Simulation summary

At the HSE06 ΔSCF on r2SCAN+rVV10 geometries level, a surface Zr atom (bonded to 6 O, and to Cl of the adsorbate; 1.3 Å below the adsorbate-free surface's top heavy atom; one of 3 alike) beside reacted SiH2Cl2 (split into ClH2Si (on O and Zr) and Cl (on Zr)) on pristine monoclinic ZrO2(-111) (coverage 0.75 per nm²) (remark: its lab check passed, but had no case like this; other products may be lower; less sure for a transition metal in a compound) shows a core-level Zr 3d5/2 binding-energy shift (relative to the substrate's own line) of 0.07 eV.